compound & symmetry & case & functional & remark & principal ¹⁷O hyperfine value (smallest in size) [MHz] & principal ¹⁷O hyperfine value (middle in size) [MHz] & principal ¹⁷O hyperfine value (largest in size) [MHz] & core-polarization part of the isotropic ¹⁷O hyperfine coupling [MHz] \\
\hline
rutile germania & P42/mnm & molybdenum-on-germanium substitution, charge 0, spin 1, about D2h symmetry, nucleus: O with 3 Ge at 1.87 to 1.92 Å, 3.46 Å from the atom with the most spin, mean of 4 alike & HSE06 & - & -2.60 & -3.17 & -3.82 & 0.19 \\
polar orthorhombic hafnia & Pca21 & titanium-on-hafnium substitution adjacent to a silicon-on-hafnium substitution, charge -3, spin 3/2, about C1 symmetry, nucleus: O with 1 Si at 1.70 Å and 2 Hf at 2.09 to 2.23 Å, 3.18 Å from the atom with the most spin & HSE06 & a state with opposed spins is lower; the ground state is unsure; the electron may be partly the host's own & -12.7 & -13.4 & -19.5 & 1.54 \\
low quartz (silica) & - & tin-on-silicon substitution adjacent to an aluminum-on-silicon substitution, charge 0, spin 1/2, about C1 symmetry, nucleus: O with 1 Si at 1.61 Å and 1 Al at 1.71 Å, 2.52 Å from the atom with the most spin & HSE06 & HSE06, which gave the structure, may spread the hole too far & 5.52 & 6.04 & -84.6 & 25.0 \\
rutile tin dioxide & - & chromium-on-tin substitution, charge +2, spin 1, about C2v symmetry, nucleus: O with 1 Cr at 1.88 Å and 2 Sn at 2.13 to 2.16 Å, 1.88 Å from the atom with the most spin, mean of 4 alike & HSE06 & - & 2.50 & -2.65 & 5.64 & -2.01 \\
monoclinic zirconium dioxide & P21/c & lead-on-zirconium substitution, charge +1, spin 1/2, about C1 symmetry, nucleus: O with 3 Zr at 2.06 to 2.14 Å, 4.94 Å from the atom with the most spin & HSE06 & - & 0.44 & 0.70 & -10.3 & 3.04 \\
wurtzite zinc oxide & - & copper-on-zinc substitution adjacent to an aluminum-on-zinc substitution, charge +1, spin 1/2, about Cs symmetry, nucleus: O with 1 Cu at 1.93 Å and 3 Zn at 1.97 to 1.99 Å, 1.93 Å from the atom with the most spin, mean of 2 alike & HSE06 & - & -4.89 & -5.53 & -34.1 & 7.39 \\
ordered Hf0.5Zr0.5O2 & Pc & hydrogen interstitial adjacent to a titanium-on-hafnium substitution, polar orthorhombic phase, Hf and Zr in alternate (001) planes, charge 0, spin 1/2, about C1 symmetry, nucleus: O with 1 Ti at 2.08 Å, 2 Zr at 2.12 to 2.23 Å and 1 Hf at 2.22 Å, 2.08 Å from the atom with the most spin & HSE06 & - & -0.63 & 3.81 & 4.53 & -0.38 \\
zircon-type hafnium silicate & - & silicon-on-hafnium antisite adjacent to a fluorine-on-oxygen substitution, charge +2, spin 1/2, about C1 symmetry, nucleus: O with 1 Si at 1.64 Å and 2 Hf at 2.15 to 2.23 Å, 2.55 Å from the atom with the most spin & HSE06 & - & 0.40 & 0.94 & -48.9 & 13.7 \\